Simulation summary

Formula & Symmetry & Case & Functional & Computed band-gap energy [eV] \\
\hline
SrPdZnGa2 & I-4m2, #119 & (100) face, 6.6 Å thin film & HSE06 & 0.00 \\
HgZn2S3 & R3m & (11-20) surface, 3.9 Å film & HSEsol & 3.26 \\